Task: estimate the r2SCAN result for rhombohedral Ba₃Rh₇In₂ (#166).
Answer: mean atomic volume 20.3 A^3/atom

Task: estimate the r²SCAN+rVV10 shifted to the HSE06 gap result for triclinic C₁₈H₂₂N₂O₁₀ (#2).
Answer: refractive index n (λ → ∞) 1.78, high-frequency dielectric constant 3.16, refractive index at a wavelength of 589 nm 1.84, long-wavelength birefringence 0.487, Δn(589 nm) 0.566 and constringence 15

Task: estimate the r2SCAN result for tetragonal Sr₂RhPt₃As₄ (#115).
Answer: ρ 9.78 g/cm³

Q: What does r²SCAN+rVV10 give for monoclinic K₂CrNp₂Se₆ (#12)?
A: The mean atomic volume is 29.6 A^3/atom.